Simulation summary

monoclinic Sb₃AsTe₃ (Pm)
functional: PET-OMAD-S (machine-learned potential)
remark: doubtful: it includes the strain energy of another functional's geometry
formation energy referenced to the R-3m phases of Sb₄Te₃ and As₄Te₃: 4.194 meV atom⁻¹

monoclinic Sb₂As₂Te₃ (Pm)
functional: r2SCAN+D3(BJ)
remark: doubtful: it includes the strain energy of another functional's geometry
formation energy referenced to the R-3m phases of Sb₄Te₃ and As₄Te₃: 4.769 meV atom⁻¹